* an O vacancy with added N near the interface of amorphous HfO2 on amorphous In3GaZn2O8, 0.1 Å into the amorphous HfO2 from interface 1: HISS (remark: one site in one model; a metastable level in HSE06; includes a wider rearrangement of the stack; the same calculation in HSE06 missed its lab check) transition level above valence band of amorphous In3GaZn2O8 (+4/+3) 2.25 eV, transition level above valence band of amorphous In3GaZn2O8 (+3/+2) 2.39 eV
* low-density amorphous InGaZnO<sub>4</sub> (5.24 g/cm³), In atom (neighbours O at 2.13, 2.13, 2.14, 2.15, 2.34 and 2.35 Å; nearest metal Zn at 2.97 Å; 4.88 Å from the defect) at an O vacancy (charge +1; the missing O was bonded to 2 Ga and 1 Zn; nearest metals Ga at 1.8 Å, Zn at 2.1 Å, Ga at 2.5 Å, In at 3.4 Å and In at 3.7 Å): r²SCAN (remark: not checked against measurements; a learned potential made the glass; this method's Ga and In couplings were 30 to 70% too small in two measured radicals; the isotropic part lacks core polarization; this form is never the stable one in HSE06) isotropic ¹¹⁵In hyperfine coupling 54.8 MHz, principal ¹¹⁵In hyperfine value (smallest in size) 53.4 MHz, principal ¹¹⁵In hyperfine value (middle in size) 53.5 MHz, principal ¹¹⁵In hyperfine value (largest in size) 57.6 MHz
* amorphous Si3N4 with 4.3 NH2 and 4.3 NH per nm², reaction [C11H19O2]* + Ru(tmm)(CO)3 → [C11H19O2]Ru(tmm)(CO)2* + CO (Ru(tmm)(CO)3 = tricarbonyl(trimethylenemethane)ruthenium) at a full inhibitor layer of 2,2,6,6-tetramethyl-3,5-heptanedione (enol) (bound by Hthd + NH2* → C11H19O2* + NH3; 1.7 per nm²), 1.16 nm² cell, gas at 10 Pa: transition-state theory on rev-vdW-DF2//r2SCAN+rVV10 (remark: not checked against measurements; an unconfirmed saddle; its edge-sharing tetrahedra may be unusually reactive; one patch of a glass that a learned potential made; the slab has a lower form; with estimated vibrations) Arrhenius activation energy of the reaction from the adsorbed state (250 °C) 2.56 eV, log10 of the rate constant of the reaction from the adsorbed state in s⁻¹ (250 °C) -11.2, log10 of the reverse rate constant in s⁻¹ (250 °C) 8.4, log10 of the reaction probability per collision (250 °C) -25.5
* Ru(CH<sub>2</sub>CHCHCH<sub>2</sub>)(CO)<sub>3</sub>* + O* → Ru(CO)<sub>3</sub>* + CH<sub>2</sub>CHCHCH<sub>2</sub>O* step on the (0001) surface of Ru: r2SCAN+rVV10//rev-vdW-DF2 (remark: the same calculation in rev-vdW-DF2 missed its lab check; the saddle is only one stage's, and another may be higher; a much lower path may exist; DFT didn't follow the whole path) activation barrier from the separately adsorbed reactants 2.96 eV
* bare α-Al2O3(0001), etch step HBr(g) → Br (on 1 Al) + H (on 1 O) (HBr splitting its H-Br bond, starting over Al and O), 1.37 nm² cell: rev-vdW-DF2//r2SCAN+rVV10 (remark: not checked against measurements) reaction energy (from the separated reactants to the product) -1.90 eV, energy of the same dissociation (from the separated reactants to its lowest product found, which may be bonded otherwise than in the equation) -2.06 eV
* Zr-substituted wurtzite Al<sub>0.75</sub>Sc<sub>0.25</sub>N (cation-site fraction 12.5%) with compensating cation vacancies (cation-site fraction 4.17%), stress-free, one quasi-random Al28Sc12Zr6N48 cell: r2SCAN+rVV10 static permittivity perpendicular to c (at fixed strain) 10.33, static permittivity along c (at fixed strain) 17.28
* oxygen vacancy in amorphous In–Zn–O (In:Zn = 5:1), 174-atom sample no. 1: HSE06 (relaxed in HSE06) (remark: a learned potential made the glass; not checked against measurements; the RPA puts such levels lower in energy) transition level below conduction band (+2/0, between each charge's most stable site) -0.38 eV
* gas-phase reaction BCpMe2 → BMe2 + Cp: a collision-limit estimate on ωB97M-V//PBE0-D3(BJ) (remark: not checked against measurements) log10 of an upper bound on the high-pressure rate constant in s⁻¹ (200 °C) -20.1, log10 of an upper bound on the high-pressure rate constant in s⁻¹ (300 °C) -13.1, log10 of an upper bound on the high-pressure rate constant in s⁻¹ (400 °C) -8.2
* SiI<sub>3</sub>/PtSi(011), Si-terminated, axes b < a < c: RPBE//rev-vdW-DF2 (remark: the same calculation in rev-vdW-DF2 missed its lab check; a pose with a barely broken bond is lower; some starts fell apart, so it may be short-lived) formation energy (against HI(g), SiH4(g) and H2(g)) -2.35 eV
* CdTe, cadmium-site vanadium, with the pure elements as reservoirs: r2SCAN+rVV10 with HSE06 band edges (remark: not checked against measurements) formation energy with Fermi level in mid gap 0.77 eV, most stable charge with Fermi level in mid gap 1 e
* Ta(NtBu)(NEt2)3 adsorbed on hydroxylated monoclinic ZrO2(-111), with 4.5 bridging OH per nm², coverage 0.56 per nm², intact: ωB97M-V//r2SCAN+rVV10 (remark: not checked against measurements) adsorption energy (negative if bound) -1.67 eV
* V_O + S near the interface of a-HfO<sub>2</sub> on a-InGaZn<sub>4</sub>O<sub>7</sub>, 0.2 Å into the amorphous HfO2 from interface 1: TASK (remark: one site in one model; shallow levels aren't counted; includes a wider rearrangement of the stack) stable charge with the Fermi level at the VBM of amorphous InGaZn4O7 4 e, stable charge with the Fermi level at the CBM of amorphous InGaZn4O7 0.00 e
* gaseous C2F3I⁺, doublet, cation of: trifluoroiodoethylene: ωB97X-D3(BJ) shortest C-F bond length 1.270 Å, longest C-F bond length 1.297 Å, C-C distance 1.403 Å, C-I bond length 1.989 Å
* reaction SiO* → O* + Si* on Ru/Si-terminated CsCl-type RuSi(110): r2SCAN+rVV10//rev-vdW-DF2 (remark: not checked against measurements; a pose that displaces a surface atom is lower) reaction energy (each species adsorbed separately) 0.33 eV
* bare Mo(110), reaction [CH3S]* + Mo(CO)6 → [CH3S]Mo(CO)5* + CO at a full inhibitor layer of methanethiol (bound by MeSH → CH3S* + ½ H2; 7.8 per nm²), 1.54 nm² cell: optB88-vdW//r2SCAN+rVV10 (remark: not checked against measurements; a product has no bond to the surface, and might desorb) reaction energy (from the separated reactants to the adsorbed products) 0.56 eV, reaction energy (from the separated reactants to the separated products) 0.80 eV
* Si(100)-(2×1), with one H on each dimer atom, etch step (*Si)2SiF2 + HF(g) + NH3(g) → (*Si)SiF3 + *SiH + NH3(g) (HF breaking the Si-Si back bond, with NH3 as the proton's relay; once the site has reacted with 1 HF), 1.18 nm² cell: transition-state theory on ωB97M-V//r2SCAN+rVV10 (remark: r2SCAN+rVV10 missed its lab check on barriers) log10 of the rate constant of crossing the barrier in s⁻¹ (from the adsorbed state, 25 °C) 1.4, log10 of the rate constant of crossing the barrier in s⁻¹ (from the adsorbed state, 250 °C) 5.8, log10 of the rate constant of crossing the barrier in s⁻¹ (from the adsorbed state, 600 °C) 8.2
* gaseous BN, name: boron mononitride: CCSD(T)//ωB97X-D3(BJ) adiabatic ionization energy 11.29 eV, adiabatic electron affinity 3.12 eV
* F-covered monoclinic HfO<sub>2</sub>(-111), 18.3 F atoms/nm², ligand transfer F* + AlH(CH3)2 → H* + AlF(CH3)2, which hands H to a top Hf atom (originally bonded to 5 F and 3 O), 1.31 nm² cell: transition-state theory on HSE06-D3(BJ)//r2SCAN+rVV10 (remark: r2SCAN+rVV10 missed its lab check on barriers; a lower path may exist; other bonds change too; the products lie above the transition state; the starting site has a lower form; the surface is metastable, as it has a lower form) log10 of the rate constant of crossing the barrier in s⁻¹ (from the adsorbed state, 150 °C) 0.0, log10 of the rate constant of crossing the barrier in s⁻¹ (from the adsorbed state, 250 °C) 2.4, log10 of the rate constant of crossing the barrier in s⁻¹ (from the adsorbed state, 350 °C) 4.1
* SiMe3Cl adsorbed on bare GaN(10-10), coverage 1.01 per nm², intact: r2SCAN+rVV10 (remark: at best metastable, as a reacted form is lower in r2SCAN+rVV10) deformation energy of the surface 0.07 eV, deformation energy of the adsorbate 0.07 eV, interaction energy of the deformed adsorbate and surface -1.05 eV, nonlocal dispersion term of the adsorption energy -0.36 eV
* H<sub>2</sub>O<sub>2</sub> on clean NiAl(110), coverage 1.08 per nm², intact: r2SCAN+rVV10 (remark: this method missed its lab check; at best metastable, as a reacted form is lower in r2SCAN+rVV10) adsorption energy (negative if bound) -0.76 eV
* monoclinic (P21/c) ZrO2 with La on 12.5% of the cation sites and Nb on 12.5% of the cation sites, stress-free, one quasi-random Zr24La4Nb4O64 cell: r2SCAN+rVV10 mean Bader charge of La 2.13 e, mean Bader charge of Zr 2.68 e, mean Bader charge of Nb 2.86 e, mean Bader charge of O -1.32 e
* zinc blende ZnO, stress-free: DFT-LDA (remark: the same calculation in HSE06 missed its lab check) computed band gap 0.71 eV
* gaseous HfCp2(OMe), name: bis(cyclopentadienyl)(methoxo)hafnium: ωB97M-V//ωB97X-D3(BJ) (remark: more diffuse functions might bind the anion more; the ion is at best metastable) Hf 5d share of the extra electron's orbital in the relaxed anion 58 %, C 2p share of the extra electron's orbital in the relaxed anion 22 %, Hf 6s share of the extra electron's orbital in the relaxed anion 14 %, share of the extra electron's orbital in the relaxed anion that lies outside the free atoms' occupied shells 4 %, root-mean-square radius of the extra electron's orbital in the relaxed anion 2.2 Å
* OH-terminated amorphous SiO<sub>2</sub> (4.1 OH nm⁻²), (cyclopentadienyl)trimethoxohafnium adsorbed on a full inhibitor layer of acetic acid (bound by AcOH + OH* → C2H3O2* + H2O; 3.4 per nm²), less one molecule per cell,, 1.45 nm² cell: transition-state theory on optB88-vdW//r2SCAN+rVV10 (remark: not checked against measurements; one patch of a glass that a learned potential made; the slab has a lower form; with estimated vibrations) Arrhenius activation energy of molecular desorption (250 °C) 1.23 eV, log10 of the rate constant of molecular desorption in s⁻¹ (150 °C) 7.2, log10 of the rate constant of molecular desorption in s⁻¹ (250 °C) 10.0, log10 of the rate constant of molecular desorption in s⁻¹ (350 °C) 11.9
* gaseous IrHCl3⁻, singlet, anion of: trichlorohydridoiridium: PBE0-D3(BJ)//ωB97X-D3(BJ) electronic energy of the triplet relative to the singlet 0.17 eV
* H-terminated Si(001)-(2×1) under −1.5% biaxial strain, neutral Sb atom on Si's site, 2.29 nm² cell: HSE06-D3(BJ)//r2SCAN+rVV10 (remark: r2SCAN+rVV10 missed its lab check; a state is metallic, and so sensitive to the k-mesh; its electronic state is in doubt) segregation energy from the ninth atomic layer to the top atomic layer (negative if favourable) 0.44 eV, segregation energy from the ninth atomic layer to the second atomic layer (negative if favourable) 0.06 eV, segregation energy from the ninth atomic layer to the third atomic layer (between the dimer rows) (negative if favourable) 0.03 eV, segregation energy from the ninth atomic layer to the third atomic layer (under a dimer row) (negative if favourable) 0.13 eV, segregation energy from the ninth atomic layer to the fourth atomic layer (between the dimer rows) (negative if favourable) -0.04 eV, segregation energy from the ninth atomic layer to the fourth atomic layer (under a dimer row) (negative if favourable) 0.15 eV
* vanadium–tellurium neutral-atom pair in isolation, lowest electronic state found: scalar-relativistic r2SCAN highest occupied orbital energy (0.7 Å apart) -3.84 eV, highest occupied orbital energy (0.8 Å apart) -3.46 eV, highest occupied orbital energy (0.9 Å apart) -4.48 eV, highest occupied orbital energy (1 Å apart) -4.12 eV, highest occupied orbital energy (1.1 Å apart) -5.32 eV, highest occupied orbital energy (1.2 Å apart) -4.60 eV
* CH<sub>3</sub>CH* decomposition to CH<sub>3</sub>* + CH* on an Si-terminated MnP-type RhSi(011) slab with axes labelled so that b < a < c: RPBE//rev-vdW-DF2 activation barrier from the adsorbed reactant 2.07 eV
* boron–indium neutral-atom pair in isolation, lowest electronic state found, spin-unrestricted: scalar-relativistic r2SCAN net number of unpaired spins (0.4 Å apart) 0.00, net number of unpaired spins (0.45 Å apart) 2, net number of unpaired spins (0.5 Å apart) 2, net number of unpaired spins (0.6 Å apart) 2, net number of unpaired spins (0.7 Å apart) 2, net number of unpaired spins (0.8 Å apart) 2
* krypton–niobium neutral-atom pair in isolation, lowest electronic state found, head-on collision, by centre-of-mass energy: scalar-relativistic CCSD(T) (remark: not checked against measurements) distance of closest approach (at 1000 eV) 0.637 Å, distance of closest approach (at 3000 eV) 0.458 Å
* orthorhombic antipolar HfO<sub>2</sub> (space group No. 61, Pbca) containing calcium on 9.38% of its cation sites and charge-balancing oxygen vacancies on 4.69% of its O sites, stress-free, one quasi-random Hf29Ca3O61 cell: HSE06 on r2SCAN+rVV10 geometries (remark: not checked against measurements) computed band gap (counting any defect levels) 5.72 eV
* the gas-phase dissociative electron attachment e⁻ + SnF3(NH2) → SnF2(NH2) + F⁻: r2SCAN-D4//ωB97X-D3(BJ) (remark: not checked against measurements) thermochemical threshold energy at 0 K 1.23 eV